a-Al₂O₃ slab with 7.2 surface OH per nm², reaction [C5H7O2]* + AlMe2(OiPr) → Me* + [C5H7O2]AlMe(OiPr)* (AlMe2(OiPr) = isopropoxodimethylaluminium) at a full inhibitor layer of acetylacetone (enol) (bound by Hacac + OH* → C5H7O2* + H2O; 3.6 per nm²), 1.11 nm² surface unit cell, gas-phase pressure of 10 Pa
functional: transition-state theory on optB88-vdW//r2SCAN+rVV10
remark: not checked against measurements; a higher saddle may lie on the way; a product has no bond to the surface, and might desorb; an unconfirmed saddle; one patch of a glass that a learned potential made; the slab has a lower form; with estimated vibrations
log10 of the net rate per site in s⁻¹ at 150 °C, for this reaction in the absence of competing ones: -14.9
log10 of the net rate per site in s⁻¹ at 250 °C, for this reaction in the absence of competing ones: -10.5
log10 of the net rate per site in s⁻¹ at 350 °C, for this reaction in the absence of competing ones: -9.4